zinc-blende cadmium sulfide, (110) face, 10.3 Å thick / HSE06@PBE / calculated bandgap energy: 2.48 eV; vs measured: bulk CdS (cubic, F-43m): band gap = 2.5 eV (298 K)
GaAlS3 (space group P-1), neutral S interstitial, 30-atom cell, from the pure elements / DFT-PBEsol / ΔE$_f$: 1.57 eV
Pd$_3$Co$_2$Fe (space group Cm) / SevenNet-0 (machine-learned potential) (remark: doubtful: it relaxed to a cell whose proportions differ from the given one's by over 8%) / volume per atom: 13.8 A^3/atom
InScYN$_3$ (space group P3m1), neutral point defect In$_{\mathrm{Sc}}$ (site 1 of 2), 36-atom supercell, referenced to the pure elements / MACE-MPA-0 (machine-learned potential) / ΔE$_f$: 4.50 eV